Calculated properties

## La₅B₂N₆ (C2/m, #12)
r2SCAN results
E_surf for the lowest-energy termination of the most easily formed face in the N-rich limit: 0.98 J/m²
WF of the most easily formed facet in its most stable termination at the nitrogen-rich chemical potential limit: 1.64 eV